Calculated properties

[r2SCAN] NbV5AuSn in Pmm2: K_0 = 139 GPa